First-principles data

formula & space group & system & method & remark & result \\
\hline
clean Si(100)-p(2×2) with buckled dimers & - & reaction CoCp2 → Co(C5H5)* + C5H5* (dissociative adsorption), 1.18 nm² slab cell & rev-vdW-DF2//r²SCAN+rVV10 & not checked against measurements & E_ads of the unreacted molecule (negative = bound) -2.15 eV; energy change from the separated reactants to the product, at the best site located -2.95 eV \\
reaction RuCl4* → RuCl3* + Cl* on Ru/Si-terminated CsCl-type RuSi(110) precovered with 6.2 Cl per nm² & - & simulation cell of 0.97 nm² in the surface plane & harmonic transition-state theory on r²SCAN+rVV10//rev-vdW-DF2 & the same calculation in rev-vdW-DF2 missed its lab check on clean surfaces' barriers; the saddle has no imaginary mode on a rigid slab; the surface itself rearranges; the layer rearranges into a higher form than its reference, and a lower one may exist; the search may have missed a lower arrangement of the layer; any barrier to entering the layer is left out; may be too fast, as any rise to the separated fragments isn't counted; may be bound too weakly, as this method favours another spin & decadic logarithm of the reactive sticking coefficient at 300 °C in the absence of blocking by the layer 0.0 \\
trigonal V2N & P-31m & interstitial Be (Be_{i}) diffusion & r²SCAN & - & QTAIM charge of Be in the ground-state configuration 0.38 e; magnetic moment of Be in the lowest-energy state 0 μ_B; defect relaxation volume in the ground state 7.4 Å3; minimum Be-V distance in the ground state 2.09 Å; minimum Be-N distance in the ground state 2.29 Å \\
2H-WS2 & - & N_{S}–C_{S} complex, 2H polytype, at the measured lattice, charge -1, C3v symmetry, local vibrational mode: the 4th highest of 4, shared by the defect's C and N & r²SCAN & may lie within the host's longitudinal optical band & fraction of the mode's kinetic energy localized on the defect's N atom 0.36; fraction of the mode's kinetic energy localized on the defect's C atom 0.21; mode KE fraction on one W at 2.03 Å from defect C (max. of 3 values) 0.04; fraction of the mode's kinetic energy on a W atom 2.03 Å from the defect's C atom (2nd largest fraction among 3 such atoms) 0.04; 3rd largest fractional contribution to the mode kinetic energy among the 3 W neighbors 2.03 Å away from the C of the defect 0.04; angle of the mode eigenvector to the crystallographic c axis at the defect's nitrogen atom 0 ° \\
Ru diffusion along the Σ11 (113)[1-10] symmetric tilt grain boundary in fcc Cu & - & - & r²SCAN & this method missed its lab check & E(substitutional Ru) − E(most stable Ru state there) 0.00 eV; energy of the Ru_Cu–V_Cu pair relative to the most stable Ru state there 0.95 eV \\
a Ga dangling bond (backed by three N) near the interface of SiO2 on the polar faces of Al0.25Ga0.75N & - & 0.6 Å into the Al0.25Ga0.75N from interface 1, the metal face, (0001), of Al0.25Ga0.75N against SiO2, total charge 0, reaction: among the atoms of Ga• + H2O, a step that breaks Ga-O and O-H and forms Al-O, Ga-H, Ga-O and Ga-O & HISS & one path at one site in one model; a more direct path may be much lower; an end point may not be fully relaxed; may include a change elsewhere in the stack; more than one step, with one saddle converged; the reactants have a lower arrangement; no saddle lies above both ends; not checked against measurements & forward barrier height 1.97 eV \\
hydroxylated α-Al2O3(0001) (15.3 bridging OH/nm²) & - & Al atom (bonded to 3 O, and to O of the surface) of intact adsorbed Al(OiPr)3, coverage 0.73 × 10¹⁴ cm⁻² & HSE06 ΔSCF on r²SCAN+rVV10 geometries & not checked against measurements & core-level Al 2p3/2 binding-energy shift (relative to Al bonded to 3 O in gaseous Al(OiPr)3) -1.71 eV \\
Ru(10-10) + 1.1 H/nm² (adsorbed on the bare surface) & - & reaction 1/2 H2(g) → H(surface), lateral cell area of 0.92 nm² & rev-vdW-DF2//r²SCAN+rVV10 & r2SCAN+rVV10 missed its lab check; r2SCAN+rVV10's magnetism here may be an artefact & ΔEr averaged over coverage from 0 to this value -0.55 eV \\
Ge dangling bond bonded to two Si atoms and one Ge atom near the interface between SiO2 and fully relaxed Si0.5Ge0.5(001) & - & 0.9 Å into the Si0.5Ge0.5 from interface 1, total charge 0, reaction: Ge• + HCl → Ge-Cl + H & LC-ωPBE & one path at one site in one model; the released atom ends up bonded, not free; an end point may not be fully relaxed; the path dips below its start; the path dips below its end; the products have a lower arrangement; not checked against measurements & reaction energy, ΔE -0.27 eV \\
hydroxylated (101) face of α-cristobalite SiO2 with 4.9 OH nm⁻² present as single silanols & - & gain peak (mostly the O-H stretch of OH bonded to Si) in the infrared difference spectrum (after less before, reacting groups only, field normal to the surface, 20 cm-1 line width) of the step O-HfCl3* + glycol → O-HfCl2(OCH2CH2OH)* + HCl (earlier: HfCl4 binds at O-H and loses Cl as HCl), lateral cell size 1.6 nm² & r²SCAN+rVV10 & not checked against measurements; the product may have lower forms & height-matched single-line IR intensity gained per simulation cell 6.6 km/mol \\
2H-AlN & - & Sc_{Al}–Be_{Al} complex, charge 0, C1 symmetry, atom: the defect's Be, with 3 N as neighbours & RPBE at r²SCAN's lattice & - & Einstein frequency along the stiffest axis (all other atoms fixed) 683 cm^-1 \\
cubic Ir & Fm-3m & V_{Ir}–C_{i} complex & r²SCAN & - & relaxation volume in a 216-site supercell 1.8 Å3; d_min(defect–Ir) 1.99 Å; d(C–vac) 1.85 Å; Bader charge of the C defect atom -0.59 e \\